First-principles data

BiCu<sub>3</sub>Se<sub>4</sub>(1 0 2) surface (I-42m), top layer Se, then BiCu<sub>3</sub>Se<sub>2</sub> / r²SCAN / work function Φ 5.13 eV
Sr<sub>2</sub>Pt<sub>2</sub>In(0 0 1) surface (C2/c), top layer a half layer of In, then Sr / r²SCAN / work function Φ 2.87 eV
cubic InPt4Tb(111) slab (F-43m), 3 Pt termination above Tb / r²SCAN / work function Φ 5.23 eV
HfZrAu4 (P4/mmm), (001) surface, ending in Au over Zr / r²SCAN / work function Φ 5.19 eV
ordered CuGa<sub>0.5</sub>Al<sub>1.5</sub>(1 0 1) surface (P-4m2), top layer GaAl, then 2 Cu / r²SCAN / work function Φ 4.51 eV
Ti<sub>4</sub>C<sub>3</sub>O(2 0 1) surface (Cmmm), top layer Ti<sub>4</sub>C<sub>3</sub>O, then Ti<sub>4</sub>C<sub>3</sub>O / r²SCAN / work function Φ 3.49 eV
Y<sub>3</sub>Ru<sub>4</sub>Al<sub>12</sub>(10-10) surface (P6<sub>3</sub>/mmc), top layer 4 Al, then Y / r²SCAN / work function Φ 4.05 eV
Ti<sub>2</sub>Ni(1 0 0) surface (Fd-3m), top layer 2 Ni, then 2 Ti / r²SCAN / work function Φ 3.99 eV
half-Heusler TaRuSb(1 0 0) surface, top layer a half layer of Ru, then TaSb / r²SCAN / work function Φ 3.75 eV
ZrVAl(0 1 1) surface (Imma), top layer a half layer of Zr, then V<sub>2</sub>Al / r²SCAN / work function Φ 3.46 eV
Hf<sub>3</sub>TaN(1 1 0) surface (Pm-3m), top layer HfTaN, then 2 Hf / r²SCAN / work function Φ 3.16 eV
Y<sub>3</sub>Mg<sub>3</sub>PdGa<sub>2</sub>(10-10) surface (P-62m), top layer a half layer of Mg, then YMgPd / r²SCAN / work function Φ 3.40 eV